First-principles data

- Ca$_3$FeO$_5$ (space group Immm): r²SCAN+U (remark: the magnetic order is undecided) magnetization M 0.4 Bohr magnetons per atom
- Sr2PtN2 (space group I4/mmm): r2SCAN magnetization M 0.0 Bohr magnetons per atom
- lanthanum bismuthide (space group Pm-3m): PBE magnetization M 0.0 Bohr magnetons per atom
- titanium(III) oxyfluoride (space group C2/m): r2SCAN (remark: the magnetic order is undecided) magnetization M 0.0 Bohr magnetons per atom